Calculated properties

Al vacancy near the heterointerface of Al0.25Ga0.75N grown pseudomorphically on GaN(0001), 1.0 Å from interface 2 into the Al0.25Ga0.75N facing the N-polar (000-1) face of GaN, bonded to 4 N
functional: r2SCAN
remark: one site in one model; the same calculation in HSE06 missed its lab check
Et − Ev (0/-1), GaN: 0.94 eV
Et − Ev (-1/-2), GaN: 1.30 eV
Et − Ev (-2/-3), GaN: 1.70 eV

V_O–2H complex near the interface of SiO2 on the polar GaN faces, amorphous SiO2 on GaN(0001) (Ga face), interface no. 1, 0.7 Å from the interface into the SiO2
functional: TASK
remark: one site in one model; a metastable level in HSE06; the same calculation in HSE06 missed its lab check
Et − Ev (+2/+1), GaN: 1.85 eV
Et − Ev (+1/0), GaN: 0.35 eV